C10H10Cl2O3 in P21 by r2SCAN+rVV10 shifted to the HSE06 gap -> direct absorption edge (α = 1 μm⁻¹) 5.03 eV, calculated absorption threshold measured from the band-gap energy 0.02 eV, direct absorption edge (α = 10 μm⁻¹) 5.16 eV, coefficient of direct absorption for 589 nm light 0.00 per μm, photovoltaic efficiency limit of a 0.5 μm film from direct optical transitions 0.0 %
TlHPO3 in P21/c by r2SCAN shifted to the HSE06 gap -> direct absorption edge (α = 1 μm⁻¹) 4.51 eV, calculated absorption threshold measured from the band-gap energy 0.02 eV, direct absorption edge (α = 10 μm⁻¹) 5.43 eV, coefficient of direct absorption for 589 nm light 0.00 per μm, photovoltaic efficiency limit of a 0.5 μm film from direct optical transitions 0.0 %
CsH2SI in Pmma by r2SCAN+rVV10 shifted to the HSE06 gap -> direct absorption edge (α = 1 μm⁻¹) 4.88 eV, calculated absorption threshold measured from the band-gap energy 0.16 eV, direct absorption edge (α = 10 μm⁻¹) 5.51 eV, coefficient of direct absorption for 589 nm light 0.00 per μm, photovoltaic efficiency limit of a 0.5 μm film from direct optical transitions 0.0 %
Rb3YbV2O8 in P-3m1 by r2SCAN shifted to the HSE06 gap -> direct absorption edge (α = 1 μm⁻¹) 4.77 eV, calculated absorption threshold measured from the band-gap energy 0.03 eV, direct absorption edge (α = 10 μm⁻¹) 5.11 eV, coefficient of direct absorption for 589 nm light 0.00 per μm, photovoltaic efficiency limit of a 0.5 μm film from direct optical transitions 0.0 %
CsLi2Br3 in Immm by r2SCAN+rVV10 shifted to the HSE06 gap -> direct absorption edge (α = 1 μm⁻¹) 5.74 eV, calculated absorption threshold measured from the band-gap energy 0.13 eV, direct absorption edge (α = 10 μm⁻¹) 6.50 eV, coefficient of direct absorption for 589 nm light 0.00 per μm, photovoltaic efficiency limit of a 0.5 μm film from direct optical transitions 0.0 %
SrNiF4 in Cmc21 by r2SCAN+U shifted to the HSE06 gap -> direct absorption edge (α = 1 μm⁻¹) 6.47 eV, calculated absorption threshold measured from the band-gap energy 0.06 eV, direct absorption edge (α = 10 μm⁻¹) 6.99 eV, coefficient of direct absorption for 589 nm light 0.00 per μm, photovoltaic efficiency limit of a 0.5 μm film from direct optical transitions 0.0 %
C8H24N4P4 in I41/a by r2SCAN+rVV10 shifted to the HSE06 gap -> direct absorption edge (α = 1 μm⁻¹) 6.06 eV, calculated absorption threshold measured from the band-gap energy 0.56 eV, direct absorption edge (α = 10 μm⁻¹) 7.09 eV, coefficient of direct absorption for 589 nm light 0.00 per μm, photovoltaic efficiency limit of a 0.5 μm film from direct optical transitions 0.0 %
Na2TiSi4O11 in I4/m by r2SCAN shifted to the HSE06 gap -> direct absorption edge (α = 1 μm⁻¹) 4.48 eV, calculated absorption threshold measured from the band-gap energy 0.00 eV, direct absorption edge (α = 10 μm⁻¹) 4.48 eV, coefficient of direct absorption for 589 nm light 0.00 per μm, photovoltaic efficiency limit of a 0.5 μm film from direct optical transitions 0.0 %